{"formula": "B on Si's site near the interface of SiO2 on Si(001) (model 3)", "case": "Si side of interface 1, d = 1.8 Å", "xc": "DFT (r2SCAN)", "remark": "one site in one model; shallow levels aren't counted", "single stable charge state over the full range of EF in the Si gap [e]": -1}
{"formula": "missing oxygen atom with 2 added fluorine atoms near the Si(001)/Si4O5N2 interface", "case": "0.6 angstroms inside the Si4O5N2 (amorphous) from interface 1", "xc": "DFT (r2SCAN)", "remark": "one site in one model; shallow levels aren't counted; its depth differs with its charge", "single stable charge state over the full range of EF in the Si gap [e]": 0.00}